DFT results

Calculations on an O atom (bonded to 1 In, 2 Ga and 1 Zn at 1.86 to 2.14 Å) in a-InGaZnO (In:Ga:Zn = 2:1:1) (defect-free, quenched sample 8) with r²SCAN with semicore states (remark: such values missed their lab check; a learned potential made the glass) yield a C_Q (e²qQ/h) of ¹⁷O of 2.65 MHz.
With HISS, we obtain for Ga on Al's site next to a vacancy of N in wurtzite AlN (P63mc) (net spin 0 μB at charge +1 and 1 μB at charge 0) (remark: such values missed their lab check) a spectral width of the emission at T = 0 K (e⁻ capture, initial q = +1) of 0.51 eV and a 0 K emission peak width (FWHM) for capture of a VBM hole by the 0 charge state of 0.53 eV.
Calculations on the decomposition of surface-bound (CH3)2NNH2 to surface-bound CH3N(CH2)NH2 and H on Ru(0001) with 9.8 coadsorbed O atoms per nm² (1.02 nm² cell) with optB88-vdW//rev-vdW-DF2 (remark: the same calculation in rev-vdW-DF2 missed its lab check on clean surfaces' barriers; any barrier to entering the layer is left out) yield an Ea,app (from the gas-phase reactant) of -0.91 eV.
With HSE, we obtain for the zinc-vacancy pair (ZnGa–VAs) in CuAu-I ordered InGaAs2 (P-4m2) (an ordered alloy, in its lowest form at each charge) (remark: not checked against measurements) a ΔEf (q = 0) at a hydrostatic volume change ΔV/V0 = -1.5% of -74 meV, a ΔEf (q = 0) at a hydrostatic volume change ΔV/V0 = +1.5% of 59 meV, a strain-induced shift in formation energy under -2% in-plane biaxial strain on (001), charge state q = 0 of -193 meV, a strain-induced shift in formation energy under +2% in-plane biaxial strain on (001), charge state q = 0 of 126 meV, a formation energy at -1% strain under uniaxial stress along [100] (tetragonal axes) relative to the unstrained crystal, charge state 0, energetically most favourable orientation of -108 meV and a formation energy at +1% strain under uniaxial stress along [100] (tetragonal axes) relative to the unstrained crystal, charge state 0, energetically most favourable orientation of -34 meV.
With r²SCAN on r²SCAN+rVV10 geometries, we obtain for a surface Ge atom (bonded to 3 Ge, and to O of the adsorbate; 1.7 Å below the adsorbate-free surface's top heavy atom) beside reacted CO (turned into CHO2 (with OH from the slab, on Ge)) on OH/H-terminated Ge(100)-(2×1) (one of each per dimer, all OH on the same side of the dimer row) (coverage 0.78 per nm²) (remark: other products may be lower) an atoms-in-molecules (AIM) charge on Ge in the ground state of 0.54 e and a Bader charge on core-ionised Ge, counting the hole's positive charge of 0.32 e.
Calculations on solid Cr(C14H17)2 (C14H17 has SMILES Cc1cc2c(C)c(C)c(C)c(C)c2[cH-]1) (molecular crystal, space group C2/c, 2 formula units per primitive cell) with r²SCAN-D4//rev-vdW-DF2 (remark: the same calculation in rev-vdW-DF2 missed its lab check on differences between like compounds) yield a sublimation energy at 0 K without ZPE of 137.5 kJ mol⁻¹, a Δ_subH at 298 K (approximated by static Δ_subE − 2RT) of 132.6 kJ mol⁻¹ and a dispersion component (D4) of the static energy of sublimation of 98.6 kJ mol⁻¹.
With BEEF-vdW on rescaled rev-vdW-DF2 geometries, we obtain for Sc in place of one Pt atom in the top plane of the Pt(111) surface (remark: the same calculation in rev-vdW-DF2 missed its lab check on pure metals) a Sc-for-Pt substitution energy vs. solid scandium and platinum of -3.76 eV and a solute segregation energy (zero at the corresponding site 4.6 Å deep, negative where this site is more stable) of 0.43 eV.
With r²SCAN, we obtain for calcium oxide (Fm-3m) (in tension along [111], other stresses relaxed) a Cauchy stress at 1% tensile strain of 1.97 GPa, a Cauchy stress at 2.5% tensile strain of 4.99 GPa, a Cauchy stress at 5% tensile strain of 10.1 GPa, a Cauchy stress at 7.5% tensile strain of 15.4 GPa, a Cauchy stress at 10% tensile strain of 20.5 GPa and a Cauchy stress at 12.5% tensile strain of 25.6 GPa.
Calculations on La–Sc co-doped polar o-phase ZrO2 (Pca2_1) with La on 6.25% and Sc on 6.25% of cation sites, compensated by vacancies on 3.12% of O sites (stress-free, one quasi-random Zr28La2Sc2O62 cell, uniform polarization reversal with oxygen crossing the cation planes, through Pbcm) with r²SCAN+rVV10 (remark: this method missed its lab check; a more distorted form of the stress-free polar phase is lower; real films switch at far lower fields) yield an Ec,int from the path's maximum slope, forward direction of 15.2 MV/cm and an Ec (intrinsic, max. path slope, backward) of 19.2 MV/cm.
Calculations on a C atom (bonded to O and Co, and to Ir of the surface; one of 3 alike) of intact adsorbed Co(CO)3(NO) on clean Ir(111) (coverage 0.98 per nm²) with PBEsol ΔSCF on r²SCAN+rVV10 geometries (remark: its lab check passed, but had no case like this; at best metastable, as a reacted form is lower) yield a C 1s binding energy (referenced to the Fermi level, calibrated to one measured line) of 286.02 eV.
Calculations on palladium substituting for hafnium (PdHf) in monoclinic hafnium oxide (charge -3, spin 1/2, about C1 symmetry, nucleus: O with 3 Hf at 2.11 to 2.16 Å and 1 Pd at 2.26 Å, 2.26 Å from the atom with the most spin) with r²SCAN on HSE06 geometries (remark: in a test radical the isotropic part was over 25% off the all-electron value) yield an isotropic ¹⁷O hyperfine constant A_iso of -57.6 MHz and an anisotropic ¹⁷O hyperfine coupling constant b (A∥ = a + 2b) of -12.7 MHz.
With DD-PBE0 on HSE06 geometries, we obtain for Os on Al's site in alpha-Al2O3 (R-3c) (charge 0, spin 1/2, about C3 symmetry, nucleus: Al with 6 O at 1.85 to 1.97 Å, 2.81 Å from the atom with the most spin, mean of 3 alike) a quadrupole coupling constant CQ(²⁷Al) of -1.81 MHz and a ∫(ρ↑ − ρ↓) dV over the atom's Voronoi cell of 0.001 electrons.
With GGA-PBEsol, we obtain for an uncharged 180° domain wall in an SnS-type monolayer of Sn2STe (Sn and S above, Sn and Te below) (started on a row with a lower metal, two walls per 6 cells) (remark: not checked against measurements; the wall may be at a saddle, and functionals differ widely) a domain wall formation energy (< 0 when stripe domains are lower in energy) of 25.97 meV/Å and a ratio of the peak polar displacement between domain walls to that of the monodomain layer of 0.95.
With HSE06//r²SCAN+rVV10, we obtain for α-quartz SiO2(0001) with 9.7 F per nm², after adsorbing 2.8 HF per nm² (1.44 nm² cell) (remark: a rebuilt layer, which a real surface needn't reach) a vacuum potential energy step change from the unmodified surface, relative to the deep-slab potential of 0.01 eV.
Calculations on the band of the rock of CH3 bonded to Sn (the higher in wavenumber of 2 such; 2 modes per cell) at the reacting site after the step O-SnMe3* + H2O → O-SnMe2(OH)* + CH4 (earlier: SnMe4 binds at O-H and loses Me as CH4) on a-InGaZnO4 with 6.9 surface OH sites per nm² (1.2 nm² cell) with GGA-PBEsol (remark: not checked against measurements; one small patch, and a learned potential made the glass; another conformer than in r2SCAN+rVV10; the product may have lower forms; rough, from few k-points) yield an absolute IR intensity A per cell (E ∥ surface, both directions summed) of 60 km/mol.
With ωB97M-V/C-PCM//B3LYP-D4, we obtain for the H2PO4⁻-induced splitting of the Si–N bond of the water-solvated silicon nitride cluster Si(NHSiH3)F2-NHSiH3 (3 further explicit waters, etchant at 1 mol/L, associative path) (remark: this method missed its lab check; the change with temperature is unreliable; ωB97M-V's Si-N barriers are far below those from measured etch rates) a log₁₀(k_TST/s⁻¹) per bond (80 °C, [etchant] = 1 M) of 6.3 and a log₁₀(k_TST/s⁻¹) per bond (160 °C, [etchant] = 1 M) of 5.7.
With r²SCAN+rVV10, we obtain for the band of the antisymmetric C-H stretch of CH3 bonded to Si (6 modes per cell) at the reacting site after the step O-H* + SiMe3(NMe2) → O-SiMe3* + HNMe2 on hydroxylated hexagonal La2O3(0001) surface with 10.0 OH/nm² (1.2 nm² cell) (remark: such values missed their lab check in r2SCAN+rVV10; one of several forms of this termination; the product may have lower forms) a harmonic wave number of the lowest-energy mode in the band of 3063 cm⁻¹, a harmonic frequency ω of the band's highest-frequency mode of 3091 cm⁻¹, a harmonic frequency (E ⊥ surface) of 3086 cm⁻¹ and an IR frequency in the harmonic approximation, with the E-field along the surface of 3074 cm⁻¹.
Calculations on an O vacancy with added H near the interface of amorphous Al2O3 on β-Ga2O3(-201) (3.3 Å into the β-Ga2O3 from interface 1) with HISS (remark: one site in one model; shallow levels aren't counted; the passivant doesn't stay bonded at the defect) yield a stable charge with the Fermi level at the VBM of β-Ga2O3 of 3 e and a stable defect charge with Fermi energy at the conduction band bottom of β-Ga2O3 of 1 e.
Calculations on an O atom (bonded to 1 In and 3 Zn; 2.88 Å from the defect) at interstitial H (charge -1; as a hydroxyl; nearest metals Zn at 2.5 Å, Zn at 2.6 Å, Zn at 2.6 Å, Ga at 2.7 Å and In at 2.7 Å) in a-InGaZnO (In:Ga:Zn = 2:1:3) with r²SCAN (remark: such values missed their lab check; a learned potential made the glass; it may ionize in a larger cell; metals trap two of the electrons, and in HSE06 such forms are almost never as stable as charge +1) yield a C_Q (e²qQ/h) of ¹⁷O of -1.96 MHz and an asymmetry ηQ of the quadrupole coupling tensor of 0.32.
Calculations on a 5-layer stack of H-MoTe2 in AbA BcB CaC AbA BcB stacking (sites lettered from the bottom, anions in capitals) with optB86b-vdW (remark: not checked against measurements; sensitive to the choice of valence shells) yield a binding energy per pair of adjacent layers of 24.94 meV/Å².
With LDA, we obtain for wurtzite Al0.67Sc0.33N with Ca on 8.33% of the cation sites and Ti on 8.33% of the cation sites (stress-free, one quasi-random Al24Sc16Ti4Ca4N48 cell, single domain) (remark: the same calculation in r2SCAN+rVV10 missed its lab check; functionals disagree widely) an effective piezoelectric coefficient d33,f of a clamped film along c of 38.94 pm/V.
Calculations on cobalt substituting for gallium (CoGa) in β-gallium oxide (C2/m) (on the Ga site with 6 O neighbours at a mean 2.00 Å, net spin 2 μB at charge 0 and 3 μB at charge -1, in a metastable form at charge 0) with r²SCAN (remark: a lower electronic state was found; such values missed their lab check) yield a lattice relaxation energy in charge state 0, starting from the relaxed structure of charge state -1 of 0.97 eV, a Huang–Rhys S of the final charge state 0 after a vertical transition at the geometry of charge state -1 of 18, an effective phonon energy ħΩ in charge state 0, along the 0/-1 configuration coordinate of 46 meV, a lattice relaxation energy in charge state -1, starting from the relaxed structure of charge state 0 of 1.04 eV, a Huang–Rhys S of the final charge state -1 after a vertical transition at the geometry of charge state 0 of 21 and an effective phonon energy ħΩ in charge state -1, along the 0/-1 configuration coordinate of 43 meV.
Calculations on the reaction NiH* + F* + H2(g) → NiH2* + HF(g) at a top Ni atom (originally bonded to 5 F) on NiF2(110) (1.20 nm² cell) with RPBE//r²SCAN+rVV10 (remark: not checked against measurements) yield a reaction energy of the ligand's uptake of 0.50 eV.
With GGA-PBEsol, we obtain for an isolated Mn adatom at the A-type step (square microfacet) of Al(111) (remark: the same calculation in r2SCAN+rVV10 missed its lab check on metal adatoms; the adatom is metastable, as it's lower once it enters or rearranges the surface) an adatom adsorption energy at the lower step edge, referenced to the isolated atom (negative if bound) of -3.617 eV.
With HSE, we obtain for the nitrogen-oxygen pair (NB–ON) in h-boron nitride (at the measured lattice, charge 0, spin 1/2, about Cs symmetry, nucleus: N with 2 N at 1.39 Å, part of the defect and with the most spin) a smallest-magnitude principal value of the ¹⁴N hyperfine tensor of 0.70 MHz, a nitrogen-14 hyperfine interaction tensor eigenvalue with the middle absolute value of 2.23 MHz, a ¹⁴N hyperfine A-tensor eigenvalue with the largest absolute value of 124 MHz and a core spin-polarisation contribution to the ¹⁴N Fermi contact term of -40.3 MHz.
Calculations on B on C's site next to Sc on Si's site in 4H-SiC (P63mc) (in its lowest form at each charge) with r²SCAN (remark: the pair may not be bound; its two charges lie on unlike sites or axes; not checked against measurements) yield a (1-/2-) CTL above the VBM of 2.05 eV, a pressure dependence of the (-1/-2) level above EV, d(ET − EV)/dP of 7 meV/GPa and a d[EC − ε(-1/-2)]/dP of -4 meV/GPa.
Calculations on one boron atom introduced into the amorphous WN structure (in one cell, at the most stable site, with nearby atoms N 1.45, N 1.47, N 1.48, W 2.50, W 2.69, W 2.82, W 2.92 Å away, without zero-point energy) with r²SCAN (remark: not checked against measurements; a most stable site has a host atom moved to another place, and a lower one may have been missed; a learned potential made the glass) yield an E_sol per atom at the most stable site, α-rhombohedral B reference of -1.44 eV.
Calculations on the gas-phase formation of Nb(SiCl3)Br4 and SiBrCl3 from NbBr5 and Si2Cl6 by silylation with ωB97M-V//ωB97X-D3(BJ) yield a κ_Eckart (highest TS, 100 °C) of 1, a κ_Eckart (highest TS, 200 °C) of 1, a κ_Eckart (highest TS, 300 °C) of 1 and a κ_Eckart (highest TS, 400 °C) of 1.
Calculations on Rh migration by the interstitial mechanism in Ta (P42/mnm) with r²SCAN yield a Bader charge on Rh at the saddle point of -1.63 e, a magnetic moment of Rh at the transition state of 0 Bohr magnetons, a transition-state relaxation volume of 21.3 Å³ and a shortest Rh-Ta interatomic distance at the saddle point of 2.35 angstrom.
Calculations on the tellurium-vacancy pair (TeP–VP) in zinc-blende gallium phosphide (F-43m) (charge +1, spin 1/2, about C1 symmetry, nucleus: Ga with 3 P at 2.36 to 2.44 Å and 1 Ga at 2.70 Å, 3.74 Å from the atom with the most spin) with PBEsol on HSE06 geometries (remark: this charge is never the stable one) yield a ∫(ρ↑ − ρ↓) dV over the atom's Voronoi cell of 0.053 electrons.
Calculations on CH3C(CH2)CH3* → CH3C(CH2)CH2* + H* on Al/Cu-terminated θ-CuAl2(101) with r²SCAN+rVV10//rev-vdW-DF2 (remark: not checked against measurements; the surface itself rearranges) yield a reaction energy with each species adsorbed separately of -0.18 eV.
Calculations on the lanthanum-nitrogen pair (LaHf–NO) in HZO (Pc) (an ordered alloy, in its lowest form at each charge) with DD-r²SCAN (remark: the pair may not be bound; its two charges lie on unlike sites or axes; not checked against measurements) yield a (0/2-) CTL above the VBM of 2.66 eV, a pressure dependence of the (0/-2) level above EV, d(ET − EV)/dP of 13 meV/GPa and a d[EC − ε(0/-2)]/dP of 1 meV/GPa.